Simulation summary

crystal, space group, functional, remark, energy of mixing from Ca2GeO4 and Pb2GeO4 in the Fddd structure [meV/atom]
monoclinic CaPb3Ge2O8, "C2, no. 5", SevenNet-0 (machine-learned potential), doubtful: the cell and its end members may not have kept one structure, 8.620
Ca3PbGe2O8, C2, HSE06, doubtful: the cell and its end members may not have kept one structure, 10.52
CaPbGeO4, Fdd2, SevenNet-0 (machine-learned potential), doubtful: the cell and its end members may not have kept one structure, 0.047